bare (0001)-oriented Ru, band of the C-H stretch of CH2 bonded to C and two Ru (the lower in wavenumber of 2 such; 2 modes per cell) at the reacting site after the step Et* → CH2=CH2* + H* (earlier: Et is adsorbed alone), lateral cell size 1.0 nm² by DFT-PBEsol (remark: not checked against measurements; the product may have lower forms) → surface-normal component of the infrared intensity per cell 0.3 km/mol
amorphous HfO2 film on amorphous SiO2, Hf atom (bonded to 6 O at 2.01 to 2.21 Å; bonded to the added O; 1.4 Å into the amorphous HfO2 from the interface) at interstitial O (charge +2; 1.8 Å into the amorphous HfO2 from the interface) in a stack by DFT-HSE06 (remark: one small model of the interface; includes a wider rearrangement of the stack; atoms move off their sites) → IAO partial charge on Hf in the ground state 1.59 e
amorphous Ga-Zn oxide (Ga:Zn = 2:1), Ga atom (with a share of the trapped electrons; neighbours O at 1.87, 1.97 and 1.98 Å; nearest metal Zn at 2.60 Å; 1.54 Å from the defect) at an O vacancy with one H 2.0 Å away (charge -1; as H on metal; the missing O was bonded to 2 Ga and 2 Zn; the metals nearest to the vacant site are Ga at 1.5 Å, Zn at 1.6 Å, Ga at 2.0 Å, Zn at 2.7 Å and Zn at 2.8 Å) by DFT-r2SCAN (remark: such values missed their lab check; a learned potential made the glass; metals trap two of the electrons) → C_Q (e²qQ/h) of ⁷¹Ga -25.5 MHz, EFG tensor asymmetry 0.45
unsaturated bond on a Si atom bonded to three O atoms, close to the interface of SiO2 on Si0.75Ge0.25(110) strained to match Si, 4.3 Å into the amorphous SiO2 from interface 2, total charge 0, reaction: Si-H → bare Si + H on a nearby anion by RPBE + transition-state theory with a kT/h prefactor (remark: one path at one site in one model; the products have a lower arrangement; the same calculation in HSE06 missed its lab check) → log10 kr (s⁻¹, ZPE-corrected, T = 125 °C) 5.7, log10 kr (s⁻¹, ZPE-corrected, T = 400 °C) 8.9
amorphous oxide with a metal composition of In:Ga:Zn = 2:1:3, H atom (neighbours In at 1.82 Å (which has 4 O), Zn at 1.83 Å (4 O); nearest O at 2.49 and 2.54 Å; H at 2.17 Å) at an O vacancy holding two H (charge 0; as two H on metals; the missing O was bonded to 3 In and 1 Zn; nearest metals In at 2.0 Å, Zn at 2.3 Å, In at 2.5 Å, In at 2.5 Å and Zn at 2.6 Å) by HSE06 on r2SCAN geometries (remark: such values missed their lab check, which had only other elements; a learned potential made the glass) → ²H NMR quadrupolar coupling parameter C_Q 0.043 MHz, EFG tensor asymmetry 0.60
surface reaction Al(C2H5)3(ads) + NiCl2(ads) → Al(C2H5)3Cl(ads) + NiCl(ads) on Al-terminated NiAl(100) by r2SCAN+rVV10//rev-vdW-DF2 (remark: this method puts whole depositions too far uphill) → reaction energy at infinite separation of the adsorbed species 0.08 eV
aminated monoclinic HfO2(001) slab with 3.8 NH2 and 3.8 OH per nm², both in bridge sites, Ru atom (bonded to 4 O) of intact adsorbed RuO4, adsorbed at an areal density of 0.95/nm² by r2SCAN+rVV10 (remark: the surface is metastable, as it has a lower form) → minimum Ru–O bond length 1.68 angstrom, largest bonded Ru–O distance 1.71 angstrom, vertical distance above the highest heavy atom of the adsorbate-free surface 2.2 angstrom
reaction MoH2Cp2(g) + 4 Si2Cl6(g) → MoSi2(s) + 6 SiCl4(g) + 14/3 C2H2(g) + 2/3 CH4(g) by ωB97M(2) with measured sublimation enthalpies and rev-vdW-DF2's formation energy of the solid (remark: the same calculation in ωB97M-V missed its lab check) → heat of reaction at 298 K (ΔH) 5.93 eV
indium phosphide, Be–O defect pair (Be(In)–O(P)), energetically preferred configuration in each charge state by DD-r2SCAN → trap level Et − Ev (2+/0) 0.13 eV, pressure coefficient of ε(+2/0) − EV -145 meV/GPa, pressure coefficient of the energy separation from the (+2/0) level up to the CBM 232 meV/GPa
gas-phase dissociative electron attachment e⁻ + PH(NEt2)2 → P(NEt2)2 + H⁻ by r2SCAN-D4//ωB97X-D3(BJ) (remark: not checked against measurements) → thermodynamic energy threshold E_thr at 0 K 2.33 eV
the reaction dmap* → CH3N(CH2)CH2CH(CH3)O* + H* on Al/Cu-terminated θ-CuAl2(101), dmap: 1-dimethylamino-2-propoxide by harmonic transition-state theory on RPBE//rev-vdW-DF2 → log10 of the rate constant of the forward reaction in s⁻¹ at 200 °C -5.5, log10 of the rate constant of the forward reaction in s⁻¹ at 300 °C -2.3, log10 of the rate constant of the forward reaction in s⁻¹ at 400 °C -0.1
a-Si2N2O slab carrying 1.7 NH2, 3.4 OH and 3.4 NH per nm² of surface, etch step (*NH)2(*O)Si(OH) + HF(g) → (*NH)2SiF(OH) + *OH (HF breaking the Si-O back bond), central Si with r(Si–O) = 1.62, 1.66 Å and r(Si–N) = 1.70, 1.73 Å before reaction, scissile bond 1.66 Å, A_cell = 1.18 nm² by r2SCAN+rVV10 (remark: its edge-sharing tetrahedra may be unusually reactive; one patch of a glass that a learned potential made; one site of one small amorphous model; the product has a lower form; the surface is metastable, as it has a lower form) → zero-point energy correction to the reaction energy relative to the separated reactants 0.07 eV
amorphous Ga-Zn oxide (Ga:Zn = 1:5), O atom (bonded to 3 Ga; 3.85 Å from the defect) at interstitial H (charge -1; as a hydroxyl; nearest metals Ga at 2.4 Å, Zn at 2.6 Å, Zn at 2.7 Å, Zn at 2.8 Å and Zn at 2.8 Å) by DFT-r2SCAN (remark: such values missed their lab check; a learned potential made the glass; metals trap two of the electrons, and in HSE06 such forms are almost never as stable as charge +1; includes a lasting rearrangement of the glass) → ¹⁷O QCC (C_Q) 6.03 MHz, EFG tensor asymmetry 0.21
nickel monosilicide (space group Pnma), one excess P atom, Si-site kick-out, with the displaced Si kept in the cell by DFT-r2SCAN (remark: not checked against measurements; a lower pair with a displaced host atom isn't counted) → defect formation energy relative to the lowest-energy P site at the Ni-rich limit where a native defect becomes spontaneous 3.66 eV, defect formation energy relative to the lowest-energy P site at the Si-rich limit where a native defect becomes spontaneous 1.56 eV, E_f − E_f,min for P sites at mid-range chemical potentials 2.61 eV
bromine-doped ZnTe (F-43m) with a dopant concentration of 2.8×10²⁰ atoms/cm³ (1.56% of the tellurium replaced), neutral dopant repeated periodically, cell clamped at the dopant-free r2SCAN+rVV10 lattice, SO coupling ignored by DFT-r2SCAN (remark: the same calculation in HSE06 missed its lab check; the sampled k-points may miss some valleys) → electron effective mass from the plasma frequency 0.234 m0, unscreened plasma frequency 1.28 eV
rock-salt-structured CaO with Ca-site Zn substitution (2 in 16 f.u.), one quasi-random cell, stress-free, space group Fmm2, pseudocubic axes a ≤ b ≤ c, single domain at 0 K and fixed strain by r2SCAN+rVV10 with PBEsol's Born charges and ε∞ (remark: not checked against measurements; functionals disagree on whether it's polar) → dielectric constant along a between fields of ±1 MV/cm 31.1, dielectric polarisation induced along a by a 1 MV cm⁻¹ field 2.67 μC cm⁻², energy storage density at 1 MV/cm along the a axis 1.28 J/cm³
slab model of the monoclinic ZrO2 (001) surface (P21/c, free-standing, 6 cation layers), 2×1 cell, bare, 1 Ge_Zr per 54 Å² cell, dopants in the outermost cation layer by one-shot HSE06 on r2SCAN+rVV10 orbitals and geometries (remark: not checked against measurements; the k-mesh can miss a band edge) → ionisation potential of the dopant-side surface 8.63 eV, ionization energy (IE) on the side opposite the dopants 8.86 eV, dopant-side electron affinity 3.14 eV, electron affinity χ on the far side of the film 3.37 eV, calculated energy gap (counting any surface states) 5.49 eV
amorphous oxide with a metal composition of In:Ga:Zn = 2:1:2, O atom (bonded to 3 In and 1 Ga; 3.60 Å from the defect) at interstitial H (charge -1; as a hydroxyl; nearest metals Zn at 2.6 Å, In at 2.6 Å, In at 2.9 Å, In at 2.9 Å and In at 3.0 Å) by HSE06 on r2SCAN geometries (remark: such values missed their lab check; a learned potential made the glass; it may ionize in a larger cell; metals trap two of the electrons, and in HSE06 such forms are almost never as stable as charge +1) → ¹⁷O QCC (C_Q) 2.07 MHz
gallium phosphide (space group F-43m), substitutional Cu on the Ga site at the P-core 30° Shockley partial, Burgers vector 1/6⟨112⟩, line along ⟨110⟩, glide plane (111), core structure: glide set, with its core atoms paired along the line, one defect per 15.4 Å of line by HSE06 on r2SCAN geometries (remark: not checked against measurements; includes the potential of a charged line, which depends on the cell) → core-site defect level (-1/-2) above bulk Ev 1.02 eV
Al$_{7}$BN$_{8}$ (space group Cm, monoclinic), substitutional erbium on the boron site, chemically ordered alloy by DFT-r2SCAN (remark: may be far off, from a poor partition) → QTAIM charge of the Er atom with the defect in the 0 charge state 1.92 e
one O atom on free-standing monolayer h-BN with a four-atom hole (one N and its three neighbours) by r2SCAN+rVV10 (remark: barely checked against measurements) → atomic binding energy at the strongest binding site (free-atom reference, exothermic positive) 5.32 eV
α-gallium oxide, substitutional As on the O site (As(O)), +5 charge state, As relaxes to an interstitial-like position next to the vacated site by DFT-HSE06 → interatomic distance between As and the closest of the oxygen atoms neighboring it or its unrelaxed position 1.73 angstrom, 2nd shortest As–O distance, counting neighbors of As and of its unrelaxed position 1.76 angstrom, As–O distance for the 3rd nearest O atom among the neighbors of As and of its initial site 2.03 angstrom, interatomic distance between As and the closest of the gallium atoms neighboring it or its unrelaxed position 2.87 angstrom, 2nd shortest As–Ga distance, counting neighbors of As and of its unrelaxed position 2.89 angstrom, As–Ga distance for the 3rd nearest Ga atom among the neighbors of As and of its initial site 2.93 angstrom
gaseous MoCl3(OMe), name: trichloro(methoxo)molybdenum by binary-encounter-Bethe (BEB) theory on G0W0 levels//ωB97X-D3(BJ) (remark: not checked against measurements) → Maxwellian electron-impact ionization rate coefficient at Te = 2 eV 4.7e-16 m³/s, Maxwellian electron-impact ionization rate coefficient at Te = 3 eV 4e-15 m³/s, Maxwellian electron-impact ionization rate coefficient at Te = 5 eV 2.7e-14 m³/s, Maxwellian electron-impact ionization rate coefficient at Te = 10 eV 1.4e-13 m³/s
the first transition state in the aqueous cleavage of the Zr-N bond of ZrF3-NH2 (a cluster model of the oxidised surface of a nitride of Zr) by F⁻, 3 further explicit waters, etchant at 1 mol/L, a path on which the metal first binds the new group; at this point: Zr-F forms by ωB97M-V/SMD//B3LYP-D4 → WBI(Zr–N_leaving) 0.34, q_IAO(central Zr) 1.82 e, intrinsic atomic orbital (IAO) charge of the departing nitrogen -0.80 e, Wiberg index of the developing Zr···F bond 0.09